beta-Si3N4 (0001) (clean surface), surface Si atom (bonded to 3 N, and to O of the adsorbate; 0.2 Å below the adsorbate-free surface's top heavy atom; one of 2 alike) beside intact adsorbed dicobalt hexacarbonyl tert-butylacetylene, coverage 0.67 per nm² by r²SCAN ΔSCF on r²SCAN+rVV10 geometries (remark: its lab check passed, but had no case like this; the surface is metastable, as it has a lower form; partly dissociated, with a bond stretched by over 18%; at best metastable, as a reacted form is lower; a bond of the surface opens) -> Si 2p3/2 binding energy (referenced to the vacuum level of the adsorbate-free surface, calibrated to one measured line) 106.60 eV, Si 2p3/2 binding energy shift relative to the substrate peak -0.21 eV, initial-state contribution to the Si 2p3/2 core-level shift relative to the substrate peak -0.28 eV, final-state relaxation term in BE(Si 2p3/2) − BE(substrate Si 2p3/2) 0.07 eV
thermal ALD of Mo5Si3 on Si-terminated Mo5Si3(110) from MoBr4, then SiH3Cl, doses: 10 Pa for 2 s then 100 Pa for 10 s, with 5 s purges by a mean-field microkinetic model on r²SCAN+rVV10//rev-vdW-DF2 (worse than guessing on published processes) (remark: this model missed its lab check; growth from the precursor alone may be false; some by-products' volatility is assumed; no growth of Mo5Si3; that may be false, as this functional puts deposition too far uphill) -> net growth per cycle (GPC) of Mo at 300 °C 0.00 atoms/nm², net growth per cycle (GPC) of Si at 300 °C 0.027 atoms/nm²
solid Fe(C12H20P)2 (C12H20P has SMILES CCc1[p-]c(CC)c(CC)c1CC), molecular crystal, space group C2/c, 4 formula units per primitive cell by rev-vdW-DF2 -> average Fe-P bond distance 2.286 angstrom, average Fe-C bond distance 2.073 angstrom, shortest intermolecular H···H distance 2.22 angstrom, closest intermolecular P···H contact 2.93 angstrom, closest intermolecular C···H contact 2.85 angstrom
low-cristobalite SiO2 (101) facet terminated by single silanols at 4.9/nm², O atom (in C9H24N3O3Zr; bonded to O and C; accepting 2 H bonds from O) of the adsorbed product of the step O-Zr(NEtMe)3* + O3 → O-Zr(NEtMe)2(NMeCHMe-OOOH)* (earlier: Zr(NEtMe)4 binds at O-H and loses NEtMe as HNEtMe), coverage 0.61 per nm² by r²SCAN ΔSCF on r²SCAN+rVV10 geometries (remark: its lab check passed, but had no case like this; the product may have lower forms; less sure, as electrons probably drifted into a level that the hole pulls down) -> O 1s binding energy (referenced to the vacuum level of the adsorbate-free surface, calibrated to one measured line) 538.42 eV, O 1s binding energy shift relative to the substrate peak 0.45 eV, final-state relaxation term in BE(O 1s) − BE(substrate O 1s) -1.21 eV
bare GaN (10-10) substrate, surface Ga atom (bonded to 3 N, and to O of the adsorbate; 0.1 Å below the adsorbate-free surface's top heavy atom) beside reacted AlMe2(OiPr) (split into C4H10AlO (on Ga and N) and CH3 (on Ga)), coverage 1.01 per nm² by PBEsol ΔSCF on r²SCAN+rVV10 geometries (remark: its lab check passed, but had no case like this; other products may be lower) -> Ga 2p3/2 binding energy shift relative to the substrate peak 0.28 eV
amorphous InZnO_x (In/Zn = 1/2), Zn atom (bonded to 4 O; 2.74 Å from the defect) at an O vacancy holding one H (charge -1; as H on metal; the missing O was bonded to 2 In and 2 Zn; nearest metals Zn at 1.9 Å, In at 2.1 Å, In at 2.3 Å, Zn at 2.7 Å and Zn at 3.2 Å) by HSE06 on r²SCAN geometries (remark: such values missed their lab check; a learned potential made the glass; it may ionize in a larger cell; metals trap two of the electrons, and in HSE06 such forms are almost never as stable as charge +1) -> zinc-67 quadrupolar coupling C_Q 23.5 MHz
4H-silicon carbide (P6_3mc), vanadium dopant on a Si site paired with a F dopant on a C site, 4H polytype, charge +1, spin 3/2, on the hexagonal site of C and the quasi-cubic site of Si, about C1 symmetry, nucleus: Si with 4 C at 1.86 to 1.89 Å, 3.12 Å from the atom with the most spin by r²SCAN on HSE06 geometries (remark: this charge is never the stable one; a state with opposed spins is lower; the ground state is unsure; the isotropic part lacks core polarization) -> ²⁹Si isotropic hyperfine coupling constant -13.6 MHz, ²⁹Si dipolar hyperfine coupling T (A∥ = a_iso + 2T) -0.62 MHz
Al(CH3)Cl adsorbed on Al-terminated NiAl(100) by rev-vdW-DF2 -> shortest adsorbate-surface Al-Al bond length 2.60 angstrom, minimum bond length from adsorbed-species chlorine to surface aluminum 2.31 angstrom, r(Al–C) within the adsorbate 1.96 angstrom, r(C–H) within the adsorbate 1.10 angstrom, r(Al–Cl) within the adsorbate 2.43 angstrom
bare Ir(111), band of the Al-Cl stretch of Cl bonded to Al (one mode per cell) at the reacting site after the step AlCl3 → AlCl2* + Cl*, 1.0 nm² cell by DFT-PBEsol (remark: such values missed their lab check in r2SCAN+rVV10; the product may have lower forms) -> vibrational frequency in the harmonic approximation 556 cm-1
gaseous MoO2Cl2(OH2), name: aquadichlorodioxomolybdenum by binary-encounter-Bethe (BEB) theory on Hartree-Fock orbitals with an ωB97M-V threshold (remark: not checked against measurements) -> 12 eV total electron ionisation (EI) cross-section 0.0316 Å²
triniobium aluminide (Pm-3n), freestanding 1.5 nm (100) film, 11 atomic layers, both faces Al/Nb-terminated by PBEsol on rescaled r²SCAN geometries (remark: this method missed its lab check on elements' work functions) -> work function 4.28 eV
hydroxylated monoclinic HfO2(-111), with 2.3 terminal OH and 2.3 bridging OH per nm², surface Hf atom (bonded to 6 O, and to N of the adsorbate; 1.5 Å below the adsorbate-free surface's top heavy atom) beside intact adsorbed HNEt2, coverage 0.76 per nm² by r²SCAN+rVV10 -> d_min(Hf–O) 2.07 angstrom, Hf-O bond length (max) 2.22 angstrom, interatomic distance of the Hf-N bond (substrate to adsorbate) 2.44 angstrom
pristine Mo(110) slab, band of the in-plane vibration of H bonded to three Mo (the lower in wavenumber of 2 such; one mode per cell) at the reacting site before the step C5H5* + H* → CpH (earlier: CpH dissociates at a bond to H), 1.1 nm² cell by DFT-PBEsol (remark: such values missed their lab check in r2SCAN+rVV10) -> vibrational frequency in the harmonic approximation 785 cm-1
hydroxylated hexagonal La2O3(0001), with 10.0 OH per nm², band of the O-H stretch of weakly hydrogen-bonded OH bonded to three La (the lower in wavenumber of 2 such; one mode per cell) at the reacting site before the step O-HfCl3* + H2O → O-HfCl2(OH)* + HCl (earlier: HfCl4 binds at O-H and loses Cl as HCl), 1.2 nm² cell by rev-vdW-DF2 (remark: not checked against measurements; one of several forms of this termination) -> IR intensity per cell with the field normal to the surface 30 km/mol
bare GaAs (110) substrate, P atom (bonded to 3 H, and to Ga of the surface) of intact adsorbed PH3, coverage 0.74 per nm² by HSE06 ΔSCF on r²SCAN+rVV10 geometries (remark: not checked against measurements) -> P 2p3/2 binding energy shift relative to P bonded to 3 H in gas-phase PH3 -0.61 eV
zinc blende ZnS (F-43m), Pb dopant on a Zn site, in its lowest form at each charge by DFT (r2SCAN) (remark: not checked against measurements) -> (+1/+2) thermodynamic transition level above the valence band edge 0.11 eV, pressure coefficient of ε(+2/+1) − EV -4 meV/GPa, pressure coefficient of EC − ε(+2/+1) 63 meV/GPa
Mg:ZrO2 in the antipolar Pbca phase, 6.25 cation% Mg, with compensating V_O on 3.12% of O sites, clamped to the polar phase's (111) plane at 0% biaxial strain, in its own lowest orientation, one quasi-random Zr30Mg2O62 cell by DFT-PBEsol (remark: not checked against measurements) -> ΔE relative to the polar Pca2_1 film -4.9 meV per formula unit
zinc telluride (F-43m), Cl dopant on a Te site, net spin 1 μB at charge 0 and 0 μB at charge -1 by DFT (r2SCAN) (remark: one charge is never the lowest (negative U); such values missed their lab check) -> structural relaxation energy of the q = 0 state from the atomic positions of the q = -1 state 0.50 eV
Si2N2O (Cmc21), Al on Si's site next to O on N's site, charge +1, spin 1/2, about C1 symmetry, nucleus: O with 2 Si at 1.61 to 1.64 Å, 2.72 Å from the atom with the most spin by hybrid DFT (HSE06) -> oxygen-17 hyperfine interaction tensor eigenvalue closest to zero 2.10 MHz, ¹⁷O principal hyperfine coupling constant (middle by magnitude) 2.22 MHz, principal component of A(¹⁷O) with the largest absolute value -14.6 MHz, core contribution to the ¹⁷O Fermi contact term 4.45 MHz
rhodium (Fm-3m), (111) cleavage through a layer of substitutional Ca on Rh sites, 4.0 Ca per nm² or 1 per 4 primitive cells of the plane, neutral cell, cut between atomic planes 2.19 Å apart by PBEsol on rescaled r²SCAN geometries (remark: the same calculation in r2SCAN missed its lab check; may be of another magnetic state) -> E_seg per Ca atom (bulk → relaxed cleavage surface, negative values weaken cohesion) -2.01 eV, relative change in relaxed work of separation with respect to the pure crystal -26.5 %
Si vacancy with added 2 H near the interface of nitrided SiO2 on 4H-SiC(11-20), 2.2 Å into the 4H-SiC from interface 1 by hybrid DFT (HSE06) (remark: one site in one model; a metastable level; the passivant doesn't stay bonded at the defect; the defect moves or rebonds away from this site; includes a wider rearrangement of the stack; its rebonding leaves an atom further out short of a bond; its depth differs with its charge; this method missed its lab check) -> Et − Ev (+4/+3), 4H-SiC 0.65 eV
non-crystalline In–Ga–Zn oxide with [In]:[Ga]:[Zn] = 1:2:1, O atom (bonded to 1 In and 2 Ga at 1.85 to 2.13 Å), defect-free, quenched sample 7 by LAK on r²SCAN geometries (remark: such values missed their lab check; a learned potential made the glass) -> electric quadrupole coupling constant C_Q of the O-17 nucleus 4.23 MHz
vapor-phase ligand metathesis of GeH4 with SiCl4 giving GeH3Cl and SiHCl3 by ωB97X-D3(BJ) -> length of the newly formed Ge–Cl bond in the first product 2.15 angstrom, Ge-Cl Mayer BO (bond formed, product 1) 1.01, net atomic charge of Ge in the first product by Hirshfeld partitioning 0.33 e, Si-H distance (new bond, second product) 1.47 angstrom, second-product Mayer bond order for the newly created Si–H bond 0.94, Hirshfeld charge on Si in the second product 0.35 e
amorphous InGaZnO4 with a low mass density of 5.24 g cm⁻³, In atom (bonded to 5 O; 2.65 Å from the defect) at interstitial H (charge +1; as a hydroxyl; nearest metals Zn at 2.5 Å, In at 2.7 Å, Zn at 3.0 Å, Zn at 3.1 Å and Ga at 3.4 Å) by DFT (r2SCAN) (remark: such values missed their lab check, which had only other elements; a learned potential made the glass; includes a lasting rearrangement of the glass) -> C_Q(¹¹⁵In) -196 MHz, asymmetry parameter η of the electric field gradient tensor 0.48
water attack on cluster-modeled GeO2 (Ge(OGeH3)2(OH)-OGeH3) with Ge-O bond rupture in aqueous solution, 3 further explicit waters, in pure water, associative path by PBE0-D3(BJ)/SMD//B3LYP-D4 (remark: this method missed its lab check) -> ΔGRC relative to isolated reactants (T = 25 °C) 6.1 kJ mol⁻¹, Gibbs free energy of the first transition state (Ge-O bond formation and 2 H transfers) relative to the separated reactants at 25 °C 64.2 kJ mol⁻¹, ΔG(INT1, adduct) at 25 °C relative to separated reactants 39.3 kJ mol⁻¹, ΔG of the second intermediate vs. separated reactants (adduct, 25 °C) 38.5 kJ mol⁻¹, Gibbs energy at 25 °C of the second transition state, where the germanium–oxygen bond breaks, referenced to infinitely separated reactants 37.9 kJ mol⁻¹, G(product complex) − G(separated reactants) at 25 °C 15.0 kJ mol⁻¹
C2 on Ru(10-15) with 8.9 preadsorbed O atoms per nm², 1.35 nm² cell by rev-vdW-DF2 (remark: this method missed its lab check on clean surfaces; the layer rearranges into a higher form than its reference, and a lower one may exist; the search may have missed a lower arrangement of the layer) -> formation energy with CH4(g) and H2(g) as reference states 3.25 eV, adsorption energy difference from the bare surface (positive if weaker) 1.33 eV
clean rutile GeO2(110), ordered monolayer of the carboxylic acid C11H5F17O2 (R-COOH → RCOO* + H*, R = 1H,1H,2H,2H-perfluorodecyl, H* on a surface anion) by rev-vdW-DF2 (remark: not checked against measurements; sensitive to the slab's thickness; a small difference, which magnifies errors) -> reaction energy ΔEr per molecule inserted into the monolayer (from 2.24 to 2.80 molecules/nm², negative if downhill) -2.7 eV, reaction energy ΔEr per molecule inserted into the monolayer (from 2.80 to 3.74 molecules/nm², negative if downhill) -1.1 eV
the reaction SiH3CH3* → SiH2CH3* + H* on Si-terminated CoSi2(111) precovered with 9.9 Cl per nm², 1.12 nm² cell by harmonic transition-state theory on rev-vdW-DF2 (remark: this method missed its lab check on clean surfaces' barriers; the surface itself rearranges; the layer has a lower arrangement that the search missed; the layer rearranges into a higher form than its reference, and a lower one may exist; may include a further rebuilding of the surface) -> log10(kf/s⁻¹) at 200 °C -13.1, log10(kf/s⁻¹) at 300 °C -8.9, log10(kf/s⁻¹) at 400 °C -6.0
nickel monosilicide (Pnma), Pt-O complex (substitutional Pt and off-center substitutional O on two Ni sites), MnP type structure, 96-site supercell, 3.63 Å apart, on lattice sites 2.69 Å apart, sharing no host neighbours, O beside 3 Si by DFT (r2SCAN) -> relaxation volume change ΔV_rel on pairing -0.3 Å³, largest displacement among the host lattice atoms 0.31 angstrom, Pt Bader charge -1.63 e, closest Pt-Si contact 2.37 angstrom, offset Δr(Pt) from the lattice site 0.04 angstrom, O Bader charge -1.73 e
Zr(NEtMe)4 adsorbed on a free monolayer of MoS2, with one top S in 16 missing, coverage 0.72 per nm², intact by r²SCAN+rVV10 (remark: the gap nearly closes, so it's sensitive to the cell and method) -> shortest adsorbate-surface Zr(ads)···S(surf) contact (non-bonded) 4.08 angstrom, maximum adsorption-induced Zr–N bond length change 0.019 angstrom
gas-phase abstraction Rh(EtCp)(cod) + CH3 → Rh(cyclo[C(CH2CH2)CHCHCHCH])(cod) + CH4, cod: 1,5-cyclooctadiene by ωB97M-V//ωB97X-D3(BJ) (remark: this method missed its lab check on activation energies) -> doublet TS enthalpy relative to isolated reactants (T = 298 K) 53.5 kJ mol⁻¹
zinc blende SiGe, P dopant on a Ge site paired with a B dopant on a Ge site, an ordered alloy, charge 0, Cs symmetry, local vibrational mode: the highest of 10 by DFT (r2SCAN) -> vibrational frequency in the harmonic approximation 601 cm-1, ω_harm (64-site cell, 1 k-point) 617 cm-1, harmonic wavenumber ν̃ after ¹¹B → ¹⁰B isotope substitution of the defect boron atom 624 cm-1